DFT results

Formula	Space group	System	Theory	Remark	Result
orthorhombic ordered Ge0.5Si4.5C	No. 25	phosphorus replacing silicon (site 2 of 9), substituted fraction x = 1/36	HSE	-	substitution energy E_sub -0.17 eV
CoNi3Pt4	P1	-	r²SCAN	-	net magnetic moment μ 0.76 Bohr magnetons per atom
cubic Ti1 V3	No. 225	hafnium replacing titanium, substituted fraction x = 1/8	AM05	-	mean density of states in a window of roughly ±0.4 eV centred on EF 1.804 states/eV per atom
TiTaNbMo6	Fmm2	-	N12	-	mean density of states in a window of roughly ±0.4 eV centred on EF 0.743 states/eV per atom
(001) triclinic Cu3 Nb2 O8 surface	No. 2	thickness t = 17.3 Å	MACE-MPA-0 (machine-learned potential)	not the ground state	specific surface energy 0.70 J m⁻²
MgZnSc4Se8	F-43m	-	r²SCAN	-	density ρ 4.384 g cm⁻³; avg. NN distance rNN 2.566 Å; unit cell dimension a 11.09 Å; average distance d_avg from Mg to the 4 nearest atoms 2.541 Å; average distance d_avg from Zn to the 4 nearest atoms 2.489 Å
(110) orthorhombic Co1 O4 V1 surface	No. 63	thickness t = 13.5 Å	MS-PBEl	doubtful	ionization potential 5.04 eV
(010) monoclinic Na1 P1 Se3 surface	No. 12	thickness t = 15.3 Å	HSE	-	calculated Eg (direct) 2.270 eV
monoclinic N1 P7 Si8	No. 8	-	r2SCAN0	-	absorption edge at α = 10 μm⁻¹ 2.844 eV; R(589 nm) 29.74 %; n(589 nm) 3.397; k (589 nm) 0.074; n(193 nm) 2.900; k (193 nm) 2.532
ScAuAgGa	F-43m	(110) surface, 9.2 Å film	HSE	-	mean density of states in a window of roughly ±0.2 eV centred on EF 0.348 states/eV per atom
trigonal ordered In0.375Ga0.625Se0.625S0.375	No. 156	phosphorus replacing selenium (site 5 of 5), substituted fraction x = 1/15	rVV10	-	substitution energy E_sub 1.67 eV
(010) monoclinic Ba1 Bi1 Ge1 Pt2 surface	No. 11	thickness t = 4.7 Å	HISS+SOC	-	WF 2.85 eV
hexagonal Cd2 Hg1 S3	No. 186	neutral antisite sulfur on the mercury sublattice, 36 atoms per supercell, pure elements as reference	r²SCAN	-	E_form 2.05 eV
tetragonal Al1 Pd2 Pt1	No. 140	-	GGA-PBEsol	-	V/N 14.3 Å³/atom
tetragonal Ba1 Cu5 P2 Pd1	No. 123	-	HISS	-	mean density of states in a window of roughly ±0.4 eV centred on EF 0.143 states/eV per atom
(100) tetragonal Cl2 I2 Mg1 Rb2 surface	No. 139	thickness t = 12.7 Å	HSE	-	calculated Eg (direct) 4.149 eV